First-principles data

Task: estimate the B1WC result for YIn2Ga2N5 (Imm2, #44) (on the lattice of ScIn2Ga2N5).
Answer: calculated smallest direct gap 1.856 eV